Computed values

hydrogen-passivated (2×1) reconstruction of the silicon (001) surface, outside the reaction site, reaction B2H6(g) → BH3* + BH3(g) (dissociative adsorption; one BH3 stays on the Ga atom) at the two atoms of one dimer (bare Si and bare Ga), lateral cell area of 2.36 nm² by r²SCAN+rVV10 => B-Ga internuclear distance across the new bond in the optimized product structure 2.29 Å